First-principles data

RPBE predicts that the C3 Tc2 Zr2(3 1 -1) surface in C2/m (remark: on (31−1), C next to C and Tc, O to Tc and Zr) has an E_ads(dissociated CO, adjacent fragments, RPBE) of -1.11 eV.